DFT results

At the hybrid DFT (HSE06) level, Y2SnN [R-3m] shows a mean density of states in a window of roughly ±0.2 eV centred on EF of 0.222 states/eV per atom and an average Fermi velocity of 6.913 10⁵ m/s.
At the r2SCAN+rVV10 level, Ag8Al [I4/mmm] shows a calculated band gap of 0.0 eV.